DFT results

When Ge2LaLiMg2 in No. 164 is calculated with DFT-r2SCAN, the formation energy per atom is -0.64 eV atom⁻¹.